r2SCAN meta-GGA predicts that Sc3RhPd2 (P4/mmm) has a mean Bader atomic volume of scandium of 10.6 Å^3, a mean Bader atomic volume of rhodium of 24.1 Å^3 and a mean Bader atomic volume of palladium of 24.3 Å^3. r2SCAN meta-GGA predicts that Rh2(SeO3)3 (P63/m) has a V/N of 14.3 Å³/atom. r2SCAN meta-GGA gives LaNiPtSb2 (P4/nmm) a plasma frequency of 3.89 eV, an RMS Fermi velocity of 6.16 ×10⁵ m/s, a ρλ of 21.0 ×10⁻¹⁶ Ω m², a minimum plasma frequency of 3.23 eV, a maximum plasma frequency of 4.19 eV and a ρλ product along the best axis of 17.8 ×10⁻¹⁶ Ω m². r2SCAN meta-GGA gives TaMn8Ru3 (P3m1) a Ta 5d electron count per atom (filled states) of 4.1, a DOS-weighted average of E − EF over occupied Ta 5d states of -2.66 eV, a Mn 3d electron count per atom (filled states) of 5.7, a DOS-weighted average of E − EF over occupied Mn 3d states of -2.90 eV, a Ru 4d electron count per atom (filled states) of 7.4 and a DOS-weighted average of E − EF over occupied Ru 4d states of -2.60 eV. r2SCAN meta-GGA predicts that Ca2(O2)Cl3 (C2/m) has a me* of 33.00 m_e. r2SCAN meta-GGA gives BaPt4Ge (C2/m) a V/N of 20.1 Å³/atom. r2SCAN meta-GGA gives YSc2MgGa4 (R-3m) an electric field gradient Vzz at Y of -2.47 ×10²¹ V/m², a quadrupole asymmetry parameter for yttrium of 0.00, an electric field gradient Vzz at Sc of 0.18 ×10²¹ V/m², a quadrupole asymmetry parameter for scandium of 0.00, a Sc NQCC (absolute value) of 0.956 MHz and a position of the highest-frequency peak in the scandium NQR spectrum of 0.205 MHz. r2SCAN+U gives MgNiP4O12 (C2/c) a Ni 3d electron count per atom (filled states) of 8.2, a Ni 3d-band center vs. VBM (occupied states) of -1.82 eV, a P 3p electron count per atom (filled states) of 1.1, a P 3p-band center vs. VBM (occupied states) of -5.98 eV, an O 2p electron count per atom (filled states) of 5.1 and an O 2p-band center vs. VBM (occupied states) of -3.15 eV. r2SCAN+U gives MnAlF5 (Cmcm) a largest sphere-integrated spin magnetisation of 4.19 Bohr magnetons and a ΔE (lowest non-altermagnetic order minus lowest altermagnetic order) of -1.2 meV per magnetic atom. When MnAlF5 (phase not stated) is measured, the ordered moment is 4.05 μB (for Mn, 1.2 K). r2SCAN meta-GGA gives Zr2Rh2Ga (Immm) a volume-normalized absorption cross section of a small nanosphere in water (400–700 nm) of 14 μm²/μm³ and a volume-normalized absorption cross section of a small nanosphere in water (700–1350 nm) of 5.0 μm²/μm³. r2SCAN meta-GGA predicts that Hf5Ti2In5 (C2/m) has a Fermi-level density of states g(EF) in the presence of SOC of 0.49 per eV per atom. r2SCAN+U predicts that Na2MnGaF8 (Cmmm) has a theoretical direct gap Eg^dir of 2.35 eV.